DFT results

crystal & space group & experiment & method & remark & calculated band gap Eg [eV] \\
\hline
barium metatantalate & P-31m, trigonal & BaTa2O6 (orthorhombic): band gap 4.1 eV & G0W0 with spin-orbit coupling & - & 6.56 \\
Cs2AgAs & Cmcm, orthorhombic & - & r2SCAN & - & 1.29 \\
BAsO3 & Cc & - & r2SCAN & - & 4.49 \\
rubidium germanium iodide & P2_12_12_1, orthorhombic & - & r2SCAN+rVV10 & - & 2.38 \\
tantalum tetraiodide & Cmc2_1, orthorhombic & - & HSE06 & - & 1.24 \\
TlBiGe3Te5 & R3m, rhombohedral & - & r2SCAN+rVV10 & - & 0.47 \\
KNa2CrF6 & Fm-3m & - & r2SCAN+U & - & 3.64 \\
Cs2Au3TlAs2 & R-3m, rhombohedral & - & HSE06 & - & 0.92 \\
silver oxide & Pmmm, orthorhombic & Ag2O (Pn-3m): band gap 1.2 eV & PBE & - & 0.00 \\
CuPS & Pnma, orthorhombic & - & HSE06 & - & 0.56 \\
CsRbPtAs2 & Cmcm, orthorhombic & - & HSE06 & - & 1.39 \\
Ca2MgP2 & Pnma, orthorhombic & - & HSE06 & - & 2.07 \\
CsPbBr3 & Cmcm & - & HSEsol & - & 4.00 \\
Na2LiScO2(N3)2 & Cm, monoclinic & - & r2SCANh & - & 4.74 \\
Li3VS4 & P-43m & - & an optimally tuned hybrid & - & 4.10 \\
Pd3S4Cl2 & P-1, triclinic & - & HSE06 & - & 1.34 \\
Cr3O8 & P-3 & - & r2SCAN+U & - & 0.53 \\
Mn2AlSbO6 & R3 & - & HSE06 & - & 3.20 \\
NaNdS2 & R-3m, rhombohedral & - & HSE06 & 4f levels left out & 3.06 \\
La2BrCl2 & C2/m, monoclinic & - & HSE06 & - & 0.76 \\
Mg3NiO4 & P4/mmm, tetragonal & - & r2SCAN+U+rVV10 & - & 3.94 \\
KTiO(BO3) & P3, trigonal & - & r2SCAN & - & 3.60 \\
Na2ZnSi & Cmcm, orthorhombic & - & PBE & - & 0.00 \\
Sr2BN2(N3) & P-6m2, hexagonal & - & HSE06 & - & 3.26 \\
lithium trifluoroberyllate & C2/c, monoclinic & - & r2SCAN0 & - & 12.01 \\
Ni4AlSi & Pmc2_1, orthorhombic & - & r2SCAN & - & 0.00 \\
ZnAlAsTe & Pmn2_1, orthorhombic & - & r2SCANh & - & 2.35 \\
sodium chromium disulfide & R3m, rhombohedral & - & r2SCAN & - & 1.69 \\
Pb2TiO3(CO3) & R-3, rhombohedral & - & HSE06 & - & 1.86 \\
metatelluric acid & P2_1/c, monoclinic & - & HSE06 & - & 3.84 \\
Gd2Co6Ni11 & R-3m, rhombohedral & - & PBE & - & 0.00 \\
chalcopyrite magnesium silicon phosphide & - & band gap 2.03 eV (chalcopyrite, 298 K, pseudodirect, E perpendicular to c, photoconductivity) & r2SCAN & - & 1.62 \\